First-principles data

| Compound | Symmetry | Case | Functional | Remark | Result |
|---|---|---|---|---|---|
| triclinic Ni5CuPt4Ir4 | #2 | - | HISS | - | calculated E_g 0.00 eV |
| fct PtCo | - | Sc at the Co position, substitution level 1/16 | PBEsol | - | mean density of states in a window of roughly ±0.4 eV centred on E_F 1.122 states/eV per atom; spin polarization ratio near the Fermi energy -56.36 %; net magnetic moment of the simulation cell (spin only) 33.23 μB; highest spin magnetic moment among all atomic sites 1.942 μB |
| tetragonal Cu3Pt2Mo3 | #115 | - | r2SCAN | - | lattice constant a 3.886 angstrom; c 7.462 angstrom |
| triclinic GeSnSSe3 | #1 | - | HSE06 | - | calculated E_g 0.86 eV |
| CdSnHg2Se4 | Pmn21 | (010) surface, 15.0 Å film | HSE06 | - | calculated lowest direct bandgap 1.547 eV |
| rhombohedral In4Pd3Pt | #146 | Co at the Pd position, substitution level 1/12 | r2SCAN | doubtful | mean density of states in a window of roughly ±0.4 eV centred on E_F 0.249 states/eV per atom |
| monoclinic Nb2Ti5 | #15 | (001) surface, 10.7 Å slab | PBEsol | - | calculated E_g 0.00 eV |
| orthorhombic In6Ti5Hf | #71 | - | r2SCAN | - | lattice constant a 4.239 angstrom; lattice constant b 8.606 angstrom; c 12.73 angstrom; crystallographic density D_x 7.914 g cm⁻³; mean nearest-neighbour distance 2.980 angstrom; smallest interatomic separation 2.968 angstrom |
| orthorhombic WYC2 | #62 | (110) surface, 5.8 Å slab | mTASK | - | work function Φ 3.13 eV |
| MgCdS2 | Pmmn | (010) surface, 15.9 Å film | SCAN+rVV10 | doubtful: it includes the strain energy of another functional's geometry | specific surface energy 0.57 J/m2 |
| rhombohedral ordered Hg0.2Zn0.8Te | #160 | - | r2SCAN | - | directional harmonic mean hole mass ⟨1/m_h*⟩⁻¹ 0.236 mₑ |
| monoclinic ordered Sc2Se0.5Te2.5 | #12 | - | LDA | - | mean density of states in a window of roughly ±0.4 eV centred on E_F 0.250 states/eV per atom |
| hexagonal MoVSi | #189 | (10-10) surface, 23.0 Å slab | PBEsol | - | specific surface energy 2.79 J/m2 |
| CaTaNbRu3 | I4/mmm | - | LDA | doubtful: it includes the strain energy of another functional's geometry | enthalpy of mixing ΔH_mix from the P4/mmm end members CaNb2Ru3 and CaTa2Ru3 0.228 meV per atom |
| rhombohedral AlRu4Nb2Ti | #166 | neutral C in an interstitial position, 32-site supercell | HSE06 | - | mean density of states in a window of roughly ±0.4 eV centred on E_F 0.173 states/eV per atom |
| monoclinic Sn2HgCd3Si2P8 | #5 | - | r2SCAN | - | enthalpy of mixing ΔH_mix from the Ama2 end members Hg2SnSiP4 and Cd2SnSiP4 0.528 meV per atom |
| tetragonal CuO | #131 | P at the O position, 5% P doping | HSE06 | - | mean density of states in a window of roughly ±0.4 eV centred on E_F 0.322 states/eV per atom |
| rhombohedral AgRu2Y4 | #166 | (10-11) surface, 8.2 Å slab | r2SCAN | - | work function Φ 2.45 eV |
| tetragonal Ga4YLa3 | #123 | neutral La vacancy defect (14-fold site), 32-atom host supercell, chemical potentials taken from the elemental phases | r2SCAN | - | ΔE_f 2.51 eV |
| tetragonal V3B2 | #127 | In at the vanadium position (6-fold site), substitution level 1/18 | PET-OMat-S (machine-learned potential) | - | ΔE_sub 4.74 eV |
| monoclinic Al4Cu4WTa3 | #8 | - | HSE06 | - | mean density of states in a window of roughly ±0.4 eV centred on E_F 0.278 states/eV per atom |
| monoclinic NiRuMo | #11 | (010) surface, 6.3 Å slab | PET-OMat-S (machine-learned potential) | - | specific surface energy 2.40 J/m2 |
| tetragonal ordered Ba0.75Ca0.25Mg | #123 | In at the Mg position (9-fold site), substitution level 1/16 | rVV10 | doubtful: it includes the strain energy of another functional's geometry | ΔE_sub -0.89 eV |
| cubic SnInSr2 | #225 | - | r²SCAN+SOC | - | mean density of states in a window of roughly ±0.4 eV centred on E_F 0.553 states/eV per atom |